Computed values

At the r2SCAN meta-GGA level, the (10-14) surface of TiTaN2 in R-3m (remark: on (10−14), C next to Ta, H to N) shows a r2SCAN energy of CH₄ fragments coadsorbed on neighboring sites of 0.65 eV. According to r2SCAN+rVV10, the Be₄Hg₁₄GdLiSe₂₀(011) surface in P1 (remark: perhaps lowered by a distortion) has a surface energy of 0.44 J m-2. According to r2SCAN meta-GGA, TlSi₁₈As₆ in P-31m has a density of 3.28 g cm⁻³, a formation energy with respect to competing phases of 44 meV/atom, a cohesive energy of the solid of 4.15 eV atom⁻¹ and a DOS(EF) of 0.22 per eV per atom. According to r2SCAN+rVV10, B₂TeF₆ in P2₁ has a ΔHf of -2.65 eV atom⁻¹. According to r2SCAN meta-GGA, HfZn₇PO₄N₅ in Cc has a magnetic moment per atom of 0.00 Bohr magnetons per atom. At the r2SCAN meta-GGA level, the tantalum niobium aluminum boride Ta₂NbAl₃B₁₂ in P6/mmm shows a density of 6.94 g cm⁻³, a formation energy with respect to competing phases of 39 meV/atom and a DOS(EF) of 0.12 per eV per atom. According to r2SCAN meta-GGA, the calcium gallium silicide CaGa₃Si in I4mm has a V/N of 19.7 Å³ per atom. At the r2SCAN meta-GGA level, the tantalum niobium carbide TaNb₅C₆ in C2/m shows a computed band-gap energy of 0.00 eV.